Calculated properties

asymmetric-dimer Si0.5Ge0.5(100)-p(2×2) dosed from the pristine state to 8.2 adsorbed H per nm², 1.23 nm² surface cell / r²SCAN+rVV10 (remark: a rebuilt layer, which a real surface needn't reach; from a provisional projection; one random arrangement of the alloy) / mean H-Ge ICOHP for added hydrogen bonded to 1 Ge -6.05 eV / ⟨ICOBI⟩(H–Ge), added H, CN_Ge = 1 0.94